Calculated properties

With r2SCAN meta-GGA, we obtain for CrInO6Sr3 (R-3c) (face: (0 1 2)) a surface energy of the lowest termination of (012) of 1.06 J/m².